DFT results

GeBiSbSe4 (R3m, no. 160)
functional: DFT (LDA)
volume: 25.0 Å3/atom

RuCo2Si6 (P-3m1, no. 164)
functional: revPBE
density of states within about 0.2 eV of the Fermi energy: 0.365 states/eV per atom

CaSb2O6 (Fm-3m, no. 225)
functional: DFT-PBE
ΔHf: -1.60 eV per atom

cubic Ba2BiTaO6 (Fm-3m, no. 225), -0.75% axial strain in the [001] direction
functional: PET-MAD-S 1.6+D3(BJ) (machine-learned potential)
wavenumber of the lowest-lying optical phonon at the Brillouin zone centre (negative if imaginary): -146.9 cm⁻¹

Hf2Ti2NbN5 (R3m, no. 160)
functional: SevenNet-0 (machine-learned potential)
ΔHf: -1.61 eV per atom

SMoO6 (P42_12, no. 90)
functional: DFT (LDA)
ρ_calc: 3.760 g/cm^3
mean NN distance: 1.675 Å
lattice constant a: 4.684 Å
unit-cell edge length c: 9.017 Å
average S-site bond length (5 nearest neighbors): 1.688 Å

Mg2SSe (P3m1, no. 156), +1% axial strain in the [0001] direction
functional: PBE0@PBE
computed band gap Eg: 4.46 eV

CoFeNi6 (Cmmm)
functional: SevenNet-0 (machine-learned potential)
shear modulus (VRH average): 63.32 GPa
VRH Young's modulus: 170.8 GPa

TiSn3S8 (R-3m, no. 166), +1.5% (0001) biaxial strain
functional: DFT-PBEsol
volume: 22.7 Å3/atom

Co2Ge (Pnma, no. 62), -1.5% axial strain in the [100] direction
functional: DFT-PBE
net magnetic moment μ: 0.39 μ_B/atom

HfTaNbC3 (P3m1), -3% uniaxial strain along [0001]
functional: DFT-PBE
⟨ε⊥⟩: 0.785 %

InAlGa2S6 (Cm, no. 8)
functional: HSE06@PBE
computed band gap Eg: 2.51 eV

In (Fm-3m, no. 225)
functional: PW91
remark: doubtful: it includes the strain energy of another functional's geometry
ΔE vs. BCC: -7.28 meV atom⁻¹

Cu3Sn (P6_3/mmc, no. 194), +3% strain along [1-100], no Poisson relaxation
functional: DFT (r2SCAN)
wavenumber of the lowest-lying optical phonon at the Brillouin zone centre (negative if imaginary): 80.21 cm⁻¹

cubic perovskite BaCrO3 (Pm-3m)
functional: DFT-PBEsol
remark: not the ground state
bulk modulus: 182 GPa

CdHgO2 (P4/mmm, no. 123)
functional: DFT-PBE
density of states within about 0.2 eV of the Fermi energy: 0.152 states/eV per atom
average Fermi velocity: 3.385 10⁵ m/s